Cd2Na4S2TeSe (Cm) was studied in r2SCAN, where its Te–neighbour distance averaged over the 7 closest atoms equals 3.095 Å and its Se–neighbour distance averaged over the 7 closest atoms equals 3.020 Å.